Compound, Symmetry, Method, Result
SrIn2O4, P21/m, r²SCAN, average bond length from Sr to its 7 closest atoms 2.668 angstrom
BaSr3Zn4O8, Pm, r²SCAN, average bond length from Sr to its 7 closest atoms 2.630 angstrom; average bond length from Ba to its 7 closest atoms 2.746 angstrom